First-principles data

compound, system, functional, remark, formation energy at the most stable site (charge +2) [eV]
O vacancy in a-InGaZnO4 (quench rate 3 K/ps), "168-atom sample no. 8, Fermi level at the conduction band minimum, against ½O2", HSE06, a learned potential made the glass; not checked against measurements; corrected for the glass's own relaxation, 2.09